Simulation summary

| Formula | Space group | Theory | ΔE$_f$ [eV per atom] |
|---|---|---|---|
| MgTiW3N6 | P6322 | r2SCAN | -1.1 |